Computed values

cubic Ga3Sn [Pm-3m, no. 221] | DFT (PBEsol) | Drude plasma energy (mean over directions) 11.46 eV | resistivity times mean free path, ρλ (mean over directions) 5.825 10⁻¹⁶ Ω m²
CV2 [P-3m1] | MS0 (remark: doubtful) | mean Fermi velocity 2.322 10⁵ m/s